Within PBEsol, NaAgHgO2 (I4mm, #107) (at 5 GPa) (remark: doubtful) is found to have a shortest Hg nearest-neighbour distance of 1.994 Å and a longest Hg bond length in the first coordination shell of 2.045 Å.
Within PBEsol, MgCd2HgTe4 (Pm) is found to have a shortest Hg nearest-neighbour distance of 2.819 Å and a longest Hg bond length in the first coordination shell of 2.828 Å.
Within PBEsol, CdHgZn3Te5 (Cm) is found to have a shortest Hg nearest-neighbour distance of 2.802 Å and a longest Hg bond length in the first coordination shell of 2.810 Å.
Within r2SCAN+D3(BJ), β-Hg2MoO4 is found to have a shortest Hg nearest-neighbour distance of 2.174 Å and a longest Hg bond length in the first coordination shell of 2.213 Å.
Cd4Hg4S7Se (Pm, #6) was studied in PBEsol, where its shortest Hg nearest-neighbour distance equals 2.533 Å and its longest Hg bond length in the first coordination shell equals 2.642 Å.